First-principles data

Task: estimate the HSE06 + SOC result for holes in InF [P4/nmm].
Answer: Seebeck coefficient (1e+18 cm⁻³ doping, 900 K) -23 μV K⁻¹, Seebeck coefficient (1e+19 cm⁻³ doping, 900 K) -22 μV K⁻¹, Seebeck coefficient (1e+20 cm⁻³ doping, 900 K) -21 μV K⁻¹ and Seebeck coefficient (1e+21 cm⁻³ doping, 900 K) 0 μV K⁻¹

Task: estimate the HSE06 + SOC result for electrons in scandium zirconate [P1, #1].
Answer: Seebeck coefficient (1e+18 cm⁻³ doping, 900 K) -794 μV K⁻¹, Seebeck coefficient (1e+19 cm⁻³ doping, 900 K) -596 μV K⁻¹, Seebeck coefficient (1e+20 cm⁻³ doping, 900 K) -398 μV K⁻¹ and Seebeck coefficient (1e+21 cm⁻³ doping, 900 K) -206 μV K⁻¹

Q: What does r2SCAN + SOC give for holes in Ag1 Cu1 Ga1 In1 Te4 [I4̄, #82] (remark: The undoped crystal's own electrons and holes change the coefficient by 10 μV/K or more up to 10¹⁸ per cm³ at 600 K and up to 10¹⁹ at 900 K, and the second set's often at heavier doping and lower temperature too. Those values, of which some even have their sign reversed, hang on the gap, and on giving electrons and holes the same relaxation time. r2SCAN usually makes a gap too narrow. HSE06 gives these bands a gap of 0.90 eV)?
A: The Seebeck coefficient (1e+18 cm⁻³ doping, 900 K) is -39 μV K⁻¹, the Seebeck coefficient (1e+19 cm⁻³ doping, 900 K) is 367 μV K⁻¹, the Seebeck coefficient (1e+20 cm⁻³ doping, 900 K) is 226 μV K⁻¹ and the Seebeck coefficient (1e+21 cm⁻³ doping, 900 K) is 94 μV K⁻¹.

Q: What does r2SCAN + SOC give for electrons in alpha-(UO₂)₂(C₂O₄)(OH)₂·2H₂O (remark: The electrons are so heavy that they may hop rather than move in bands, which the calculation assumes)?
A: The Seebeck coefficient (1e+18 cm⁻³ doping, 900 K) is -866 μV K⁻¹, the Seebeck coefficient (1e+19 cm⁻³ doping, 900 K) is -668 μV K⁻¹, the Seebeck coefficient (1e+20 cm⁻³ doping, 900 K) is -469 μV K⁻¹ and the Seebeck coefficient (1e+21 cm⁻³ doping, 900 K) is -268 μV K⁻¹.

Q: What does HSE06 + SOC give for holes in Ag2 Ba1 Ge1 S1 Te3 [P1, #1]?
A: The Seebeck coefficient (1e+18 cm⁻³ doping, 900 K) is 244 μV K⁻¹, the Seebeck coefficient (1e+19 cm⁻³ doping, 900 K) is 353 μV K⁻¹, the Seebeck coefficient (1e+20 cm⁻³ doping, 900 K) is 178 μV K⁻¹ and the Seebeck coefficient (1e+21 cm⁻³ doping, 900 K) is 66 μV K⁻¹.

Q: What does HSE06 + SOC give for electrons in As1 Be1 Ge1 P1 [I2₁2₁2₁, #24]?
A: The Seebeck coefficient (1e+18 cm⁻³ doping, 900 K) is -624 μV K⁻¹, the Seebeck coefficient (1e+19 cm⁻³ doping, 900 K) is -427 μV K⁻¹, the Seebeck coefficient (1e+20 cm⁻³ doping, 900 K) is -242 μV K⁻¹ and the Seebeck coefficient (1e+21 cm⁻³ doping, 900 K) is -109 μV K⁻¹.

Q: What does HSE06 + SOC give for holes in cubic double perovskite BYNO?
A: The Seebeck coefficient (1e+18 cm⁻³ doping, 900 K) is 848 μV K⁻¹, the Seebeck coefficient (1e+19 cm⁻³ doping, 900 K) is 649 μV K⁻¹, the Seebeck coefficient (1e+20 cm⁻³ doping, 900 K) is 451 μV K⁻¹ and the Seebeck coefficient (1e+21 cm⁻³ doping, 900 K) is 253 μV K⁻¹.

Task: estimate the HSE06 + SOC result for electrons in Ba6HfO8 [Fm-3m].
Answer: Seebeck coefficient (1e+18 cm⁻³ doping, 900 K) -609 μV K⁻¹, Seebeck coefficient (1e+19 cm⁻³ doping, 900 K) -412 μV K⁻¹, Seebeck coefficient (1e+20 cm⁻³ doping, 900 K) -233 μV K⁻¹ and Seebeck coefficient (1e+21 cm⁻³ doping, 900 K) -128 μV K⁻¹

Q: What does r2SCAN + SOC give for holes in Tl2BeF4 [Pnma] (remark: The holes are so heavy that they may hop rather than move in bands, which the calculation assumes)?
A: The Seebeck coefficient (1e+18 cm⁻³ doping, 900 K) is 862 μV K⁻¹, the Seebeck coefficient (1e+19 cm⁻³ doping, 900 K) is 664 μV K⁻¹, the Seebeck coefficient (1e+20 cm⁻³ doping, 900 K) is 465 μV K⁻¹ and the Seebeck coefficient (1e+21 cm⁻³ doping, 900 K) is 266 μV K⁻¹.

Q: What does HSE06 + SOC give for holes in palladium dibromide [C2/c, #15]?
A: The Seebeck coefficient (1e+18 cm⁻³ doping, 900 K) is 732 μV K⁻¹, the Seebeck coefficient (1e+19 cm⁻³ doping, 900 K) is 534 μV K⁻¹, the Seebeck coefficient (1e+20 cm⁻³ doping, 900 K) is 339 μV K⁻¹ and the Seebeck coefficient (1e+21 cm⁻³ doping, 900 K) is 167 μV K⁻¹.

Task: estimate the r2SCAN + SOC result for holes in ordered Ga₀.₈₇₅Al₀.₁₂₅Sb [F4̄3m, #216] (remark: The undoped crystal's own electrons and holes change the coefficient by 10 μV/K or more up to 10¹⁸ per cm³ at 600 K and up to 10¹⁹ at 900 K, and the second set's often at heavier doping and lower temperature too. Those values, of which some even have their sign reversed, hang on the gap, and on giving electrons and holes the same relaxation time. r2SCAN usually makes a gap too narrow. HSE06 gives these bands a gap of 0.76 eV).
Answer: Seebeck coefficient (1e+18 cm⁻³ doping, 900 K) -60 μV K⁻¹, Seebeck coefficient (1e+19 cm⁻³ doping, 900 K) 297 μV K⁻¹ and Seebeck coefficient (1e+20 cm⁻³ doping, 900 K) 181 μV K⁻¹

Task: estimate the r2SCAN + SOC result for holes in O7 Ta1 Y3 [P1̄, #2].
Answer: Seebeck coefficient (1e+18 cm⁻³ doping, 900 K) 826 μV K⁻¹, Seebeck coefficient (1e+19 cm⁻³ doping, 900 K) 628 μV K⁻¹, Seebeck coefficient (1e+20 cm⁻³ doping, 900 K) 430 μV K⁻¹ and Seebeck coefficient (1e+21 cm⁻³ doping, 900 K) 234 μV K⁻¹

Q: What does HSE06 + SOC give for electrons in Y2C3 [I-43d]?
A: The Seebeck coefficient (1e+18 cm⁻³ doping, 900 K) is -11 μV K⁻¹, the Seebeck coefficient (1e+19 cm⁻³ doping, 900 K) is -11 μV K⁻¹, the Seebeck coefficient (1e+20 cm⁻³ doping, 900 K) is -15 μV K⁻¹ and the Seebeck coefficient (1e+21 cm⁻³ doping, 900 K) is -47 μV K⁻¹.

Q: What does r2SCAN + SOC give for holes in Ca3 H2 Sn1 [Cmcm, #63] (remark: The undoped crystal's own electrons and holes change the coefficient by 10 μV/K or more up to 10¹⁹ per cm³ at 600 K and up to 10²⁰ at 900 K, and the second set's often at heavier doping and lower temperature too. Those values, of which some even have their sign reversed, hang on the gap, and on giving electrons and holes the same relaxation time. r2SCAN usually makes a gap too narrow. HSE06 gives these bands a gap of 0.51 eV)?
A: The Seebeck coefficient (1e+18 cm⁻³ doping, 900 K) is -153 μV K⁻¹, the Seebeck coefficient (1e+19 cm⁻³ doping, 900 K) is -29 μV K⁻¹, the Seebeck coefficient (1e+20 cm⁻³ doping, 900 K) is 278 μV K⁻¹ and the Seebeck coefficient (1e+21 cm⁻³ doping, 900 K) is 155 μV K⁻¹.

Task: estimate the r2SCAN + SOC result for holes in Ca1 F7 P1 [P1̄, #2] (remark: The holes are so heavy that they may hop rather than move in bands, which the calculation assumes).
Answer: Seebeck coefficient (1e+18 cm⁻³ doping, 900 K) 888 μV K⁻¹, Seebeck coefficient (1e+19 cm⁻³ doping, 900 K) 689 μV K⁻¹, Seebeck coefficient (1e+20 cm⁻³ doping, 900 K) 491 μV K⁻¹ and Seebeck coefficient (1e+21 cm⁻³ doping, 900 K) 291 μV K⁻¹

Task: estimate the r2SCAN + SOC result for holes in Mg4 N12 P6 Se1 [I4̄3m, #217] (remark: The holes are so heavy that they may hop rather than move in bands, which the calculation assumes).
Answer: Seebeck coefficient (1e+18 cm⁻³ doping, 900 K) 879 μV K⁻¹, Seebeck coefficient (1e+19 cm⁻³ doping, 900 K) 681 μV K⁻¹, Seebeck coefficient (1e+20 cm⁻³ doping, 900 K) 482 μV K⁻¹ and Seebeck coefficient (1e+21 cm⁻³ doping, 900 K) 283 μV K⁻¹

Q: What does r2SCAN + SOC give for electrons in cesium tetrabromoaluminate [Pnma, #62]?
A: The Seebeck coefficient (1e+18 cm⁻³ doping, 900 K) is -524 μV K⁻¹, the Seebeck coefficient (1e+19 cm⁻³ doping, 900 K) is -329 μV K⁻¹ and the Seebeck coefficient (1e+20 cm⁻³ doping, 900 K) is -153 μV K⁻¹.

Task: estimate the r2SCAN + SOC result for holes in monoclinic rubidium tantalate (remark: The holes are so heavy that they may hop rather than move in bands, which the calculation assumes).
Answer: Seebeck coefficient (1e+18 cm⁻³ doping, 900 K) 818 μV K⁻¹, Seebeck coefficient (1e+19 cm⁻³ doping, 900 K) 620 μV K⁻¹, Seebeck coefficient (1e+20 cm⁻³ doping, 900 K) 422 μV K⁻¹ and Seebeck coefficient (1e+21 cm⁻³ doping, 900 K) 225 μV K⁻¹

Q: What does r2SCAN + SOC give for holes in strontium pyroborate [P2₁/c, #14] (remark: The holes are so heavy that they may hop rather than move in bands, which the calculation assumes)?
A: The Seebeck coefficient (1e+18 cm⁻³ doping, 900 K) is 788 μV K⁻¹, the Seebeck coefficient (1e+19 cm⁻³ doping, 900 K) is 590 μV K⁻¹, the Seebeck coefficient (1e+20 cm⁻³ doping, 900 K) is 392 μV K⁻¹ and the Seebeck coefficient (1e+21 cm⁻³ doping, 900 K) is 192 μV K⁻¹.

Task: estimate the HSE06 + SOC result for holes in Pd5ZnSe [P4/mmm].
Answer: Seebeck coefficient (1e+18 cm⁻³ doping, 900 K) 34 μV K⁻¹, Seebeck coefficient (1e+19 cm⁻³ doping, 900 K) 34 μV K⁻¹, Seebeck coefficient (1e+20 cm⁻³ doping, 900 K) 35 μV K⁻¹ and Seebeck coefficient (1e+21 cm⁻³ doping, 900 K) 35 μV K⁻¹

Q: What does HSE06 + SOC give for holes in Ba1 Tl2 [P6₃/mmc, #194]?
A: The Seebeck coefficient (1e+18 cm⁻³ doping, 900 K) is -37 μV K⁻¹, the Seebeck coefficient (1e+19 cm⁻³ doping, 900 K) is -36 μV K⁻¹, the Seebeck coefficient (1e+20 cm⁻³ doping, 900 K) is -24 μV K⁻¹ and the Seebeck coefficient (1e+21 cm⁻³ doping, 900 K) is 25 μV K⁻¹.

Q: What does HSE06 + SOC give for electrons in beta-zirconium oxyphosphate?
A: The Seebeck coefficient (1e+18 cm⁻³ doping, 900 K) is -774 μV K⁻¹, the Seebeck coefficient (1e+19 cm⁻³ doping, 900 K) is -575 μV K⁻¹, the Seebeck coefficient (1e+20 cm⁻³ doping, 900 K) is -376 μV K⁻¹ and the Seebeck coefficient (1e+21 cm⁻³ doping, 900 K) is -175 μV K⁻¹.

Task: estimate the r2SCAN + SOC result for electrons in Ba2 Sn1 Te3 [C2/c, #15].
Answer: Seebeck coefficient (1e+18 cm⁻³ doping, 900 K) -683 μV K⁻¹, Seebeck coefficient (1e+19 cm⁻³ doping, 900 K) -485 μV K⁻¹, Seebeck coefficient (1e+20 cm⁻³ doping, 900 K) -290 μV K⁻¹ and Seebeck coefficient (1e+21 cm⁻³ doping, 900 K) -118 μV K⁻¹

Task: estimate the r2SCAN + SOC result for holes in Y3Ag3SnS8 [R-3m] (remark: The undoped crystal's own electrons and holes change the coefficient by 10 μV/K or more up to 10¹⁹ per cm³ at 600 K and up to 10²⁰ at 900 K, and the second set's often at heavier doping and lower temperature too. Those values, of which some even have their sign reversed, hang on the gap, and on giving electrons and holes the same relaxation time. r2SCAN usually makes a gap too narrow. HSE06 gives these bands a gap of 1.05 eV).
Answer: Seebeck coefficient (1e+18 cm⁻³ doping, 900 K) -22 μV K⁻¹, Seebeck coefficient (1e+19 cm⁻³ doping, 900 K) 130 μV K⁻¹, Seebeck coefficient (1e+20 cm⁻³ doping, 900 K) 308 μV K⁻¹ and Seebeck coefficient (1e+21 cm⁻³ doping, 900 K) 141 μV K⁻¹

Q: What does r2SCAN + SOC give for holes in Ag2SnTeS2 [Imm2] (remark: The undoped crystal's own electrons and holes change the coefficient by 10 μV/K or more up to 10¹⁹ per cm³ at 600 K and up to 10¹⁹ at 900 K, and the second set's often at heavier doping and lower temperature too. Those values, of which some even have their sign reversed, hang on the gap, and on giving electrons and holes the same relaxation time. r2SCAN usually makes a gap too narrow. HSE06 gives these bands a gap of 0.94 eV)?
A: The Seebeck coefficient (1e+18 cm⁻³ doping, 900 K) is -106 μV K⁻¹, the Seebeck coefficient (1e+19 cm⁻³ doping, 900 K) is 204 μV K⁻¹, the Seebeck coefficient (1e+20 cm⁻³ doping, 900 K) is 263 μV K⁻¹ and the Seebeck coefficient (1e+21 cm⁻³ doping, 900 K) is 113 μV K⁻¹.

Q: What does r2SCAN + SOC give for holes in tin sesquioxide [C2/m, #12]?
A: The Seebeck coefficient (1e+18 cm⁻³ doping, 900 K) is 744 μV K⁻¹, the Seebeck coefficient (1e+19 cm⁻³ doping, 900 K) is 546 μV K⁻¹, the Seebeck coefficient (1e+20 cm⁻³ doping, 900 K) is 348 μV K⁻¹ and the Seebeck coefficient (1e+21 cm⁻³ doping, 900 K) is 152 μV K⁻¹.

Q: What does r2SCAN + SOC give for electrons in zirconium diphosphate [Pnnm, #58]?
A: The Seebeck coefficient (1e+18 cm⁻³ doping, 900 K) is -687 μV K⁻¹, the Seebeck coefficient (1e+19 cm⁻³ doping, 900 K) is -490 μV K⁻¹, the Seebeck coefficient (1e+20 cm⁻³ doping, 900 K) is -300 μV K⁻¹ and the Seebeck coefficient (1e+21 cm⁻³ doping, 900 K) is -151 μV K⁻¹.

Task: estimate the r2SCAN + SOC result for electrons in Ba1 Cu1 S2 Se1 Y1 [Cmcm, #63].
Answer: Seebeck coefficient (1e+18 cm⁻³ doping, 900 K) -597 μV K⁻¹, Seebeck coefficient (1e+19 cm⁻³ doping, 900 K) -400 μV K⁻¹, Seebeck coefficient (1e+20 cm⁻³ doping, 900 K) -209 μV K⁻¹ and Seebeck coefficient (1e+21 cm⁻³ doping, 900 K) -66 μV K⁻¹

Task: estimate the HSE06 + SOC result for holes in pyrochlore Sn₂Ta₂O₇ (remark: The holes are so heavy that they may hop rather than move in bands, which the calculation assumes).
Answer: Seebeck coefficient (1e+18 cm⁻³ doping, 900 K) 835 μV K⁻¹, Seebeck coefficient (1e+19 cm⁻³ doping, 900 K) 636 μV K⁻¹, Seebeck coefficient (1e+20 cm⁻³ doping, 900 K) 438 μV K⁻¹ and Seebeck coefficient (1e+21 cm⁻³ doping, 900 K) 235 μV K⁻¹

Q: What does r2SCAN + SOC give for holes in Ba2 O6 Sn1 Zr1 [Fm3̄m, #225]?
A: The Seebeck coefficient (1e+18 cm⁻³ doping, 900 K) is 844 μV K⁻¹, the Seebeck coefficient (1e+19 cm⁻³ doping, 900 K) is 646 μV K⁻¹, the Seebeck coefficient (1e+20 cm⁻³ doping, 900 K) is 448 μV K⁻¹ and the Seebeck coefficient (1e+21 cm⁻³ doping, 900 K) is 249 μV K⁻¹.

Q: What does r2SCAN + SOC give for holes in CsB3H8 [Cmcm]?
A: The Seebeck coefficient (1e+18 cm⁻³ doping, 900 K) is 848 μV K⁻¹, the Seebeck coefficient (1e+19 cm⁻³ doping, 900 K) is 650 μV K⁻¹, the Seebeck coefficient (1e+20 cm⁻³ doping, 900 K) is 451 μV K⁻¹ and the Seebeck coefficient (1e+21 cm⁻³ doping, 900 K) is 251 μV K⁻¹.

Q: What does HSE06 + SOC give for electrons in Mg3 N1 P1 [P4/mbm, #127]?
A: The Seebeck coefficient (1e+18 cm⁻³ doping, 900 K) is -593 μV K⁻¹, the Seebeck coefficient (1e+19 cm⁻³ doping, 900 K) is -396 μV K⁻¹, the Seebeck coefficient (1e+20 cm⁻³ doping, 900 K) is -214 μV K⁻¹ and the Seebeck coefficient (1e+21 cm⁻³ doping, 900 K) is -88 μV K⁻¹.